With r2SCAN+rVV10, we obtain for one Xe atom on free-standing monolayer h-BN with a six-atom hole (one ring) whose 6 rim atoms each carry one H (at the transition state for passing through) a maximum displacement of the membrane atoms of 1.78 Å, a deformation energy E_def of the sheet of 1.76 eV and a total spin moment M_s of 0.00 μB.
Calculations on O3 adsorbed on bare W(110) (coverage 0.88 per nm², reacted: split into 3 × O (on W), 2 O-O bonds opened) with r2SCAN+rVV10 (remark: this method missed its lab check) yield a reactive chemisorption energy, gas-phase reference (negative = exothermic) of -15.31 eV.
With DFT-r2SCAN, we obtain for an O atom (bonded to 2 In, 1 Ga and 1 Zn; 3.10 Å from the defect) at an O vacancy holding one H (charge -1; as H on metal; the missing O was bonded to 1 In, 1 Ga and 2 Zn; nearest metals Zn at 1.7 Å, Ga at 2.0 Å, Zn at 2.3 Å, In at 2.5 Å and Zn at 3.2 Å) in low-density a-InGaZnO₄ (ρ = 4.75 g/cm³) (remark: such values missed their lab check; a learned potential made the glass; it may ionize in a larger cell; metals trap two of the electrons, and in HSE06 such forms are almost never as stable as charge +1) a C_Q(¹⁷O) of -2.62 MHz and a η_Q of 0.55.
With DFT-r2SCAN, we obtain for an In dangling bond (backed by two As and one O) with added Cl near the interface of HfO2 on In-terminated InAs(001) (0.2 Å into the InAs from interface 1, the upper cation-terminated (001) face of InAs against HfO2) (remark: one site in one model; the site was built around H, so may be tight; a lower structure may be missing; the passivant also bonds to other atoms; not checked against measurements) a Cl binding energy at fixed charge state q = 0 (free-atom reference, positive = bound) of 3.56 eV, a binding energy relative to an isolated Cl atom (positive if bound) with the Fermi level at the valence band maximum of InAs of 2.84 eV, an energy cost of removing the bound Cl as a free atom with E_F at mid-gap of InAs of 2.84 eV and an E_b vs. free Cl atom (E_F = E_c of InAs, > 0 if bound) of 2.84 eV.